| compound | symmetry | system | functional | remark | highest zone-center phonon frequency [cm-1] |
|---|---|---|---|---|---|
| AcZn2PN4 | I-42m | +1.5% biaxial strain in the (100) plane | DFT-PBEsol | without LO-TO splitting | 831 |
| TiAl3-type Pd3V | - | (001) in-plane biaxial strain of +1% | MACE-MPA-0 (machine-learned potential) | without LO-TO splitting | 189 |
| ordered Mg0.5Hg0.5Te | P3m1 | - | DFT-PBEsol | without LO-TO splitting | 261 |
| BiSb3Se6 | Pm | - | PET-OMat-S+D3(BJ) (machine-learned potential) | without LO-TO splitting | 202 |